Computed values

formula	system	functional	remark	result
low-density a-InGaZnO4 (ρ = 4.75 g/cm³)	O atom (bonded to 1 In and 3 Zn; 3.79 Å from the defect) at an O vacancy holding two H (charge 0; as two H on metals; the missing O was bonded to 2 In and 1 Zn; nearest metals In at 2.1 Å, In at 2.5 Å, Zn at 2.5 Å, Zn at 2.6 Å and Zn at 3.7 Å)	HSE06 on r2SCAN geometries	such values missed their lab check; a learned potential made the glass	quadrupole coupling C_Q of ¹⁷O 0.72 MHz
amorphous In-Ga-Zn-O (In:Ga:Zn = 1:1:2)	O atom (bonded to 1 In and 3 Zn; 3.87 Å from the defect) at interstitial H (charge -1; as a hydroxyl; nearest metals Zn at 2.6 Å, Zn at 2.6 Å, Ga at 2.6 Å, Ga at 2.6 Å and In at 2.9 Å)	LAK on r2SCAN geometries	such values missed their lab check; a learned potential made the glass; metals trap two of the electrons, and in HSE06 such forms are almost never as stable as charge +1; includes a lasting rearrangement of the glass	quadrupole coupling C_Q of ¹⁷O -3.20 MHz
amorphous In-Ga-Zn-O (In:Ga:Zn = 10:1:1)	O atom (bonded to 4 In; 2.99 Å from the defect) (the higher in coupling of 2 such) at interstitial H (charge -1; as H on metal; nearest metals In at 1.8 Å, In at 2.1 Å, Ga at 2.9 Å, In at 3.6 Å and In at 3.7 Å)	LAK on r2SCAN geometries	such values missed their lab check; a learned potential made the glass; usually not the lowest form at this charge	quadrupole coupling C_Q of ¹⁷O 1.56 MHz
amorphous In-Ga-Zn-O (In:Ga:Zn = 1:3:2)	O atom (bonded to 1 In, 1 Ga and 1 Zn at 1.87 to 2.12 Å), pristine structure from quench run 1	HSE06 on r2SCAN geometries	such values missed their lab check; a learned potential made the glass	quadrupole coupling C_Q of ¹⁷O 4.47 MHz
glassy In2O3	O atom (bonded to 3 In; 3.12 Å from the defect) at an O vacancy (charge 0; the missing O was bonded to 3 In; nearest metals In at 1.9 Å, In at 2.4 Å, In at 3.1 Å, In at 3.7 Å and In at 3.8 Å)	HSE06 on r2SCAN geometries	such values missed their lab check; a learned potential made the glass; the structure isn't a minimum in HSE06; it may ionize in a larger cell; includes a lasting rearrangement of the glass	quadrupole coupling C_Q of ¹⁷O 4.59 MHz
amorphous In-Ga-Zn-O (In:Ga:Zn = 1:3:6)	O atom (bonded to 2 In, 1 Ga and 1 Zn at 1.87 to 2.50 Å), pristine structure from quench run 4	r2SCAN with semicore states	such values missed their lab check; a learned potential made the glass	quadrupole coupling C_Q of ¹⁷O -3.54 MHz
amorphous In-Ga-Zn-O (In:Ga:Zn = 2:2:1)	O atom (bonded to 1 In and 2 Ga; 2.82 Å from the defect) at interstitial H (charge -1; as H on metal; nearest metals Ga at 1.6 Å, Ga at 2.4 Å, Zn at 2.5 Å, Zn at 3.0 Å and In at 3.5 Å)	r²SCAN	such values missed their lab check; a learned potential made the glass; usually not the lowest form at this charge; includes a lasting rearrangement of the glass	quadrupole coupling C_Q of ¹⁷O 5.66 MHz; field-gradient asymmetry η 0.26
amorphous In-Ga-Zn-O (In:Ga:Zn = 1:1:4)	O atom (bonded to 1 In, 1 Ga and 1 Zn; 3.62 Å from the defect) at interstitial H (charge +1; as a hydroxyl; nearest metals Zn at 2.3 Å, Zn at 2.4 Å, Zn at 2.5 Å, Zn at 2.6 Å and In at 2.7 Å)	LAK on r2SCAN geometries	such values missed their lab check; a learned potential made the glass	quadrupole coupling C_Q of ¹⁷O 5.24 MHz
amorphous In-Ga-Zn-O (In:Ga:Zn = 2:1:1)	O atom (bonded to 2 In and 1 Ga at 1.84 to 2.17 Å), pristine structure from quench run 7	LAK on r2SCAN geometries	such values missed their lab check; a learned potential made the glass; the sign means little, as η is near 1	quadrupole coupling C_Q of ¹⁷O -4.43 MHz